Calculated properties

Compound; Space group; Method; Result
tetragonal NiRhNbO6; P42nm; r²SCAN+U; "gap slope with pressure -12.9 meV/GPa; calculated gap slope with log volume 2.52 eV; calculated least direct gap slope with log volume 2.12 eV; log moment slope with log volume 0.76; hydrostatic bulk modulus 195 GPa"
rhombohedral Ba2AuN; R-3m; r²SCAN+rVV10; "gap slope with pressure -32.9 meV/GPa; calculated gap slope with log volume 1.40 eV; calculated least direct gap slope with log volume 1.00 eV; hydrostatic bulk modulus 42.7 GPa"
Sr2Ca2Mn3TiO12; Pm; r²SCAN+U; "gap slope with pressure 26.3 meV/GPa; calculated gap slope with log volume -4.93 eV; calculated least direct gap slope with log volume -4.92 eV; log moment slope with log volume 0.53; hydrostatic bulk modulus 187 GPa"
SrSnO3; P4/mbm; DFT (r2SCAN); "gap slope with pressure 72.9 meV/GPa; calculated gap slope with log volume -11.8 eV; calculated least direct gap slope with log volume -11.4 eV; hydrostatic bulk modulus 162 GPa"
rhombohedral NaAuH2; R-3m; DFT (r2SCAN); "gap slope with pressure -181 meV/GPa; calculated gap slope with log volume 3.75 eV; calculated least direct gap slope with log volume 3.76 eV; hydrostatic bulk modulus 20.8 GPa"
orthorhombic Mn2P4O13; C2221; r²SCAN+U; "gap slope with pressure -12.8 meV/GPa; calculated gap slope with log volume 0.65 eV; calculated least direct gap slope with log volume 0.54 eV; log moment slope with log volume 0.12; hydrostatic bulk modulus 50.8 GPa"
triclinic CuAuF5; P-1; DFT (r2SCAN); "gap slope with pressure 14.7 meV/GPa; calculated gap slope with log volume -0.46 eV; calculated least direct gap slope with log volume 0.28 eV; log moment slope with log volume -0.06; hydrostatic bulk modulus 31.6 GPa"
K3Ge(OH)S3·H2O; P-1; DFT (r2SCAN); "gap slope with pressure 185 meV/GPa; calculated gap slope with log volume -3.52 eV; calculated least direct gap slope with log volume -3.83 eV; hydrostatic bulk modulus 19.0 GPa"